When H substituting for O (site 1 of 3) in UO3 in P212121 (1 in 24) is calculated with MACE-MPA-0 (machine-learned potential), the energy of substitution is 3.11 eV.